First-principles data

NaNbB2O6 in Cc | DFT-r2SCAN | mass density: 2.88 g/cm^3 | energy of cohesion: 6.33 eV per atom
thorium nitride iodide in P4/nmm, No. 129 | DFT-HSE06 | calculated energy gap: 3.72 eV
CaRhF5 in C2/c | PET-OMat, on slabs that it relaxed and DFT didn't | area-weighted surface energy ⟨γ⟩ from the Wulff construction (MLIP-relaxed slabs, no DFT relaxation): 0.48 J m-2 | Wulff area fraction of the predominant crystal form, from slabs optimized solely with a machine-learned interatomic potential: 67 % | equilibrium crystal shape (ECS) flatness with MLFF-only slab relaxation: 1.63 | equilibrium morphology elongation from slabs optimized solely with a machine-learned force field: 1.03 | Wulff shape sphericity from slabs relaxed only with a machine-learned potential: 0.81
K2PbO2 in P-1 | DFT-r2SCAN | atomic volume: 22.5 Å³/atom
NaPa4 in P4/nmm | DFT-r2SCAN | enthalpy of formation: 0.24 eV per atom
NNbO5 in P2_1/m, No. 11 | r²SCAN+rVV10 | net magnetization: 0.00 μ_B/atom
In3Pt2 in P-3m1, No. 164, compare: mixture | DFT-PBE | PBE-optimized volume: 20.77 Å³/atom | PBE formation energy: -0.467 eV per atom
Be3Te4Zn in P3m1, No. 156 | DFT-HSE06 | calculated energy gap: 2.59 eV
CrHg2O4 in P2/c, No. 13 | DFT-HSE06 | calculated energy gap: 1.88 eV
Nb4Ni3Si4 in Pm, No. 6 | DFT-r2SCAN | atomic volume: 14.3 Å³/atom
10^18 cm⁻³ N-doped ZnO from growth at 1100 °C and anion share 0.3 | r²SCAN | Fermi energy at 300 K: 1.13 eV | acceptor level E_A: 0.627 eV | common logarithm of the compensating charge per cubic centimetre: 17.62 | solute supersaturation Δμ: 0.668 eV
ZnTe:Cu,Cl ([Cu] = 10^20.3 cm⁻³, [Cl] = 10^16 cm⁻³) grown at 1000 °C with anion share 1 | r²SCAN | decimal logarithm of the hole number density per cubic centimetre: 20.30 | acceptor level E_A: 0.0873 eV | log10 of the solubility limit in cm⁻³: 20.68 | solute supersaturation Δμ: -0.236 eV